Computed values

compound & space group & functional & remark & unit-cell parameter a [Å] & unit-cell parameter b [Å] & c-axis lattice parameter [Å] & density [g/cm3] & average distance from each atom to its closest neighbor [Å] & closest atom–atom distance [Å] \\
\hline
Cu$_2$NiO$_3$ & Pmmn & DFT (PBEsol) & not the ground state & 3.947 & 9.347 & 3.139 & 6.704 & 1.929 & 1.893 \\